interstitial H near the interface of amorphous Al2O3 on ZnO(11-20) (depth of 4.2 Å in amorphous Al₂O₃ from interface 2, 1 O neighbor(s) in charge state +1, 1 Al neighbor(s) in charge state -1) was studied in r²SCAN (remark: one site in one model; shallow levels aren't counted; includes a wider rearrangement of the stack), where its charge state with the lowest formation energy at every Fermi level in the ZnO gap equals 1 e.